{"compound": "Pd12Mn3Cr", "space_group": "P4/mmm", "method": "r²SCAN", "log moment slope with log volume": 0.37, "hydrostatic bulk modulus [GPa]": 163}
{"compound": "Mn5V3Zr4", "space_group": "Amm2", "method": "r²SCAN", "log moment slope with log volume": 2.11, "hydrostatic bulk modulus [GPa]": 76.4}